{"compound": "C16H15N3O3S", "space_group": "P-1", "method": "r2SCAN+rVV10 shifted to the HSE06 gap", "computed onset above band gap [eV]": 0.13, "onset of direct absorption at 10 per μm [eV]": 2.94, "direct absorption at 589 nm [per μm]": 0.00, "efficiency of an ideal solar cell 0.5 μm thick by direct absorption [%]": 6.2}